crystal, system, method, remark, spin contribution to the Tb magnetic moment [μ_B], measured
hcp Tb, -, vdW-DF2, 4f moments left out, 0.00, "ordered moment = 9.5 μB (hcp, for Tb, neutron diffraction)"
fluorite TbO₂, explicit 4f valence electrons, LDA+U, -, 6.38, ordered moment = 6.25 μB (for Tb)